Simulation summary

With r2SCAN meta-GGA, we obtain for aluminum vacancy near the interface of (0001)-oriented Al0.25Ga0.75N with Al2O3 (4.1 Å into the Al0.25Ga0.75N from interface 2 (N-face (000-1) Al0.25Ga0.75N against Al2O3), site bonded to 4 N) (remark: one site in one model; a metastable level in HSE06; the defect moves or rebonds away from this site; a broken-symmetry spin state; the same calculation in HSE06 missed its lab check) a defect transition level (+2/+1) above EV of Al0.25Ga0.75N of 0.06 eV.

With r2SCAN meta-GGA, we obtain for Ga_Si near the SiO2/Al0.25Ga0.75N polar-face interfaces (a-SiO2, 2.3 Å from interface 1 on metal-polar Al0.25Ga0.75N(0001), site with 4 O neighbours) (remark: one site in one model; one charge is only metastable; involves a charge at which the stack's own anions bond to each other; not converged with the cell's size; the same calculation in HSE06 missed its lab check) a defect transition level (+1/-1) above EV of Al0.25Ga0.75N of -0.16 eV.